| Crystal | System | Method | Remark | Total energy minus the combined energy of 0.875 BaTiO3 and 0.125 CaZrO3, each in the perovskite structure [meV per formula unit] |
|---|---|---|---|---|
| perovskite (BaTiO3)_8 containing 1 Ba-site Ca and 1 Ti-site Zr | single quasi-random supercell, zero stress | HSE06 on r2SCAN+rVV10 geometries | not checked against measurements | 36.6 |